(011)-oriented orthorhombic Ag$_{2}$Co$_{2}$Te$_{5}$Se surface in Pmmn | r2SCAN meta-GGA | surface energy: 0.3 J/m2
orthorhombic Pb$_{3}$In$_{2}$Te$_{3}$I$_{2}$ in Cmcm | r2SCAN meta-GGA | volume: 37 Å³/atom
monoclinic Na$_{2}$BiInS$_{4}$ in P2/c | r2SCAN+rVV10 | density: 4.67 g/cm³ | energy above competing phases: 11 meV/atom | cohesive energy: 3.47 eV/atom
KMnAs4 in C2 | r2SCAN meta-GGA | calculated band gap: 0.2 eV
triclinic Ge$_{34}$Sb$_{5}$ in P$\bar{1}$ | r2SCAN+rVV10 | formation energy: 0.1 eV/atom
tetragonal TaNbC$_{2}$ in I4$_{1}$/amd | r2SCAN meta-GGA | shear modulus: 222 GPa | Young's modulus: 543 GPa
LiGaSiTeS3 in P1, (01-1) surface | r2SCAN meta-GGA (remark: may be polar) | surface energy: 0.4 J/m2
(102)-oriented orthorhombic Mg$_{2}$Ta$_{2}$Mo$_{3}$N$_{8}$ surface in Cmcm | r2SCAN meta-GGA | work function: 3.5 eV
monoclinic CsCo$_{20}$As$_{6}$ in Cm | r2SCAN meta-GGA | formation energy: 0.0 eV/atom
V14Mo14O76Se in R3 | HSE06 hybrid DFT | calculated band gap with spin-orbit coupling: 1.39 eV
rhombohedral LiTiW$_{6}$Si$_{14}$N$_{28}$ in R3 | r2SCAN+rVV10 (remark: with most of the surface rearranged) | mean surface energy of the equilibrium shape: 0.73 J/m² | share of the equilibrium shape on its main form of face: 85 % | flatness of the equilibrium shape: 10.35 | elongation of the equilibrium shape: 1 | sphericity of the equilibrium shape: 0.43
hexagonal LiBaP in P6$_{3}$/mmc | HSE06 hybrid DFT | calculated least direct gap: 1.68 eV | calculated band gap with spin-orbit coupling: 1.64 eV | density: 3.82 g/cm³ | energy above competing phases: -41 meV/atom
hexagonal monocalcium aluminate | r2SCAN meta-GGA | net magnetic moment: 0.0 μB/atom
rhombohedral SrCu$_{9}$Al$_{4}$ in R$\bar{3}$m | r2SCAN meta-GGA | volume: 15 Å³/atom
cubic GdNi$_{3}$Co$_{4}$O$_{12}$ in Im$\bar{3}$ | r2SCAN meta-GGA | calculated band gap: 0.1 eV
(102)-oriented tetragonal BaSnAs$_{2}$ surface in I$\bar{4}$2d | r2SCAN+rVV10 (remark: perhaps lowered by a distortion) | surface energy: 0.6 J/m2